Crystal  Space group  Case  Functional  Ionisation energy [eV]
(1 1 0) MgHN surface  No. 40  film thickness 5.3 Å  PBEsol  4.40